We ran r2SCAN+rVV10 on ordered MgHf0.25Ti0.75N2 (P2/m, no. 10) and found that its volume per atom is 10.1 Å^3/atom.
When VB3 (C2/m, no. 12) is calculated with r²SCAN, the volume per atom is 7.5 Å^3/atom.
When Co8AlTi3TcSi16O51 (P1, no. 1) is calculated with r2SCAN+U+rVV10, the volume per atom is 16.2 Å^3/atom.
We ran r²SCAN on Cu4Be (I4/mmm) and found that its volume per atom is 10.7 Å^3/atom.
When SnSb2O6(OH)2 (C2/m, no. 12) is calculated with r2SCAN+rVV10, the volume per atom is 10.6 Å^3/atom.
When Cr2C6SbTe2 (P-6m2) is calculated with SCAN, the volume per atom is 17.9 Å^3/atom.
We ran r²SCAN on Ba29MoO32 (Cmmm, no. 65) and found that its volume per atom is 21.4 Å^3/atom.
When Zr2As (P4/nmm, no. 129) is calculated with r2SCAN+rVV10, the volume per atom is 21.4 Å^3/atom.